Calculated properties

Calculations on a Ga atom (bonded to 4 O; 3.97 Å from the defect) at interstitial H (charge -1; as a hydroxyl; nearest metals Zn at 2.5 Å, In at 2.5 Å, In at 2.6 Å, Zn at 2.6 Å and In at 3.6 Å) in a-InGaZnO4 at a low density of 5.24 g/cm³ with r2SCAN (remark: such values missed their lab check; a learned potential made the glass; metals trap two of the electrons, and in HSE06 such forms are almost never as stable as charge +1; includes a lasting rearrangement of the glass) yield a quadrupole coupling C_Q of ⁷¹Ga of -13.7 MHz and a field-gradient asymmetry η of 0.71. Calculations on a Ga atom (bonded to 4 O and 1 H; to 5 O without the defect; 1.82 Å from the defect) at an O vacancy holding two H (charge +2; as one H on metal and a hydroxyl; the missing O was bonded to 3 Ga; nearest metals Ga at 1.8 Å, Ga at 1.9 Å, Ga at 2.4 Å, Ga at 3.1 Å and Ga at 3.5 Å) in amorphous-phase Ga2O3 with HSE06 on r²SCAN geometries (remark: such values missed their lab check; a learned potential made the glass) yield a quadrupole coupling C_Q of ⁷¹Ga of 33.8 MHz. With r²SCAN with semicore states, we obtain for a Ga atom (bonded to 4 O at 1.82 to 1.85 Å) in non-crystalline In–Ga–Zn oxide with [In]:[Ga]:[Zn] = 2:1:1 (defect-free, quenched sample 4) (remark: such values missed their lab check; a learned potential made the glass) a quadrupole coupling C_Q of ⁷¹Ga of -8.3 MHz.